Computed values

| crystal | space group | system | theory | remark | principal ¹⁷⁷Hf hyperfine value (smallest in size) [MHz] | principal ¹⁷⁷Hf hyperfine value (middle in size) [MHz] | principal ¹⁷⁷Hf hyperfine value (largest in size) [MHz] |
|---|---|---|---|---|---|---|---|
| o-hafnia | #29 | strontium at the hafnium position next to tantalum at the hafnium position (Sr(Hf)–Ta(Hf)), charge 0, spin 1/2, about C1 symmetry, nucleus: Hf with 7 O at 2.01 to 2.31 Å, 2.08 Å from the atom with the most spin | HSE06 | this charge is never the stable one; the electron may be partly the host's own; the isotropic part lacks core polarization | -23.8 | -24.6 | -27.1 |